DFT results

thermal ALD of CuAl2 on Al-terminated θ-CuAl2(001) from Cu(acac)2, then AlH(CH3)2 (doses: 10 Pa for 2 s then 100 Pa for 10 s, with 5 s purges, acac: acetylacetonate) was studied in a mean-field microkinetic model on r2SCAN+rVV10//rev-vdW-DF2 (worse than guessing on published processes) (remark: this model missed its lab check; the precursor already loosens a ligand as it lands; the model has no sink for the precursor's carbon, so any that stays limits growth; saturation is unsure, as dense layers rebuild the surface; the cycles deposit an excess of the co-reactant's metal, off the film's composition, with solid Al2O3 favoured; the co-reactant alone keeps depositing its own metal; may be a numerical spike), where its net Al growth per cycle (400 °C) equals 390000 atoms/nm² and its net Cu growth per cycle (400 °C) equals 0.34 atoms/nm².

Within a mean-field microkinetic model on rev-vdW-DF2 (worse than guessing on published processes), Al₃Ta deposition on Al-terminated Al₃Ta(110) by thermal ALD with alternating exposures to Ta((CH₃)₃CN)(N(CH₃)₂)3 (first) and AlH(CH₃)₂ (doses: 10 Pa for 2 s then 100 Pa for 10 s, with 5 s purges) (remark: this model missed its lab check; growth from the precursor alone may be false; the model has no sink for the precursor's carbon, so any that stays limits growth; some by-products' volatility is assumed; no growth of Al3Ta, with solid AlN favoured; that may be false, as this functional puts deposition too far uphill) is found to have a net Al growth per cycle (100 °C) of 0.00 atoms/nm² and a net Ta growth per cycle (100 °C) of 0.00 atoms/nm².

Within a mean-field microkinetic model on r2SCAN+rVV10//rev-vdW-DF2 (worse than guessing on published processes), thermal ALD of Al3Sc on Al/Sc-terminated Al3Sc(111) from Sc(N(CH3)2)3, then Al(CH3CH(CH2)CH3)3 (doses: 10 Pa for 2 s then 100 Pa for 10 s, with 5 s purges) (remark: this model missed its lab check; growth from the precursor alone may be false; the model has no sink for the precursor's carbon, so any that stays limits growth; saturation is unsure, as dense layers rebuild the surface; no growth of Al3Sc, with solid ScN favoured; that may be false, as this functional puts deposition too far uphill) is found to have a net Al growth per cycle (100 °C) of 0.00 atoms/nm² and a net Sc growth per cycle (100 °C) of 0.00 atoms/nm².

thermal atomic layer deposition of RuAl from RuF₅ followed by Al(C₂H₅)₃ on the Al-terminated RuAl(100) surface (doses: 10 Pa for 2 s then 100 Pa for 10 s, with 5 s purges) was studied in a mean-field microkinetic model on rev-vdW-DF2 (worse than guessing on published processes) (remark: this model missed its lab check; saturation is unsure, as dense layers rebuild the surface; no growth of RuAl, with solid AlF3 favoured; that may be false, as this functional puts deposition too far uphill; the co-reactant alone keeps depositing its own metal), where its net Al growth per cycle (200 °C) equals 0.00 atoms/nm² and its net Ru growth per cycle (200 °C) equals 0.00 atoms/nm².

thermal ALD of IrAl on Al/Ir-terminated IrAl(110) from IrCl(CO)3, then AlI3, then H2 (doses: 10 Pa for 2 s then 100 Pa for 10 s then 100 Pa for 10 s, with 5 s purges) was studied in a mean-field microkinetic model on rev-vdW-DF2 (worse than guessing on published processes) (remark: this model missed its lab check; growth from the precursor alone may be false; the model has no sink for the precursor's carbon, so any that stays limits growth; saturation is unsure, as dense layers rebuild the surface; by-products leave only because the model's crowding weakens their binding; unlimited, CVD-like growth from an endless supply of gas; the amount may depend on the film's assumed reach), where its net Al growth per cycle (200 °C) equals 35 atoms/nm², its net Ir growth per cycle (200 °C) equals 35 atoms/nm², its net Al growth per cycle (300 °C) equals 44 atoms/nm², its net Ir growth per cycle (300 °C) equals 44 atoms/nm², its net Al growth per cycle (400 °C) equals 180 atoms/nm² and its net Ir growth per cycle (400 °C) equals 180 atoms/nm².

Within a mean-field microkinetic model on optB88-vdW//rev-vdW-DF2 (worse than guessing on published processes), Al₃Ti growth by thermal ALD on aluminum-terminated Al₃Ti(110) from Ti(C₆H₆)₂, then the aluminum precursor Al(N(CH₃)₂)3 and finally H₂ (doses: 10 Pa for 2 s then 100 Pa for 10 s then 100 Pa for 10 s, with 5 s purges) (remark: this model missed its lab check; the model has no sink for the precursor's carbon, so any that stays limits growth; saturation is unsure, as dense layers rebuild the surface; no growth of Al3Ti, with solid TiC favoured; that may be false, as this functional puts deposition too far uphill; the lack of growth may be false, as a ligand can't leave in the model) is found to have a net Al growth per cycle (100 °C) of 0.00 atoms/nm² and a net Ti growth per cycle (100 °C) of 0.00 atoms/nm².

Within a mean-field microkinetic model on optB88-vdW//rev-vdW-DF2 (worse than guessing on published processes), thermally activated ALD of CoAl by successive exposure of the mixed aluminum/cobalt-terminated CoAl(110) surface to CoCl₂, Al(N(CH₃)₂)3 and H₂ (doses: 10 Pa for 2 s then 100 Pa for 10 s then 100 Pa for 10 s, with 5 s purges) (remark: this model missed its lab check; growth from the precursor alone may be false; self-limited growth, off the film's composition, with solid C favoured) is found to have a net Al growth per cycle (100 °C) of 0.00 atoms/nm² and a net Co growth per cycle (100 °C) of 7.4 atoms/nm².

thermal ALD of RhAl on Al/Rh-terminated RhAl(110) from RhCp(CO)2, then Al(CH3CH(CH2)CH3)3 (doses: 10 Pa for 2 s then 100 Pa for 10 s, with 5 s purges) was studied in a mean-field microkinetic model on r2SCAN+rVV10//rev-vdW-DF2 (worse than guessing on published processes) (remark: this model missed its lab check; the model has no sink for the precursor's carbon, so any that stays limits growth; no growth of RhAl, with solid C favoured; that may be false, as this functional puts deposition too far uphill; not yet steady), where its net Al growth per cycle (100 °C) equals 0.00 atoms/nm², its net Rh growth per cycle (100 °C) equals 0.00 atoms/nm², its net Al growth per cycle (200 °C) equals 0.014 atoms/nm² and its net Rh growth per cycle (200 °C) equals 0.014 atoms/nm².

Within a mean-field microkinetic model on optB88-vdW//rev-vdW-DF2 (worse than guessing on published processes), thermal ALD of NiAl on Al/Ni-terminated NiAl(110) from Ni(tmeda)Cl2, then Al(N(CH3)2)3, then H2 (doses: 10 Pa for 2 s then 100 Pa for 10 s then 100 Pa for 10 s, with 5 s purges, tmeda: tetramethylethylenediamine) (remark: this model missed its lab check; the model has no sink for the precursor's carbon, so any that stays limits growth; the cycles deposit an excess of the co-reactant's metal, off the film's composition, with solid AlN favoured; the amount may depend on the film's assumed reach; the co-reactant alone keeps depositing its own metal) is found to have a net Al growth per cycle (400 °C) of 47 atoms/nm² and a net Ni growth per cycle (400 °C) of 11 atoms/nm².

Within a mean-field microkinetic model on RPBE//rev-vdW-DF2 (worse than guessing on published processes), thermal ALD of TiAl on Al-terminated γ-TiAl(110) from TiCpCl3, then AlCl3, then H2 (doses: 10 Pa for 2 s then 100 Pa for 10 s then 100 Pa for 10 s, with 5 s purges) (remark: this model missed its lab check; the model has no sink for the precursor's carbon, so any that stays limits growth; saturation is unsure, as dense layers rebuild the surface; etching; that may be false, as this functional puts deposition too far uphill; the amount may depend on the film's assumed reach) is found to have a net Al growth per cycle (300 °C) of -7.5 atoms/nm², a net Ti growth per cycle (300 °C) of -7.5 atoms/nm², a net Al growth per cycle (400 °C) of -7.5 atoms/nm² and a net Ti growth per cycle (400 °C) of -7.5 atoms/nm².